near-interface H interstitial in GeO2/Ge(001), d = 6.3 Å into Ge from interface 1, 2-fold Ge coordination for q = +1, 1-fold for q = -1 by TASK (remark: one site in one model; a metastable level in HSE06; its depth differs with its charge; the same calculation in HSE06 missed its lab check) -> thermodynamic transition level ε(0/-1) relative to the Ge valence band maximum 0.04 eV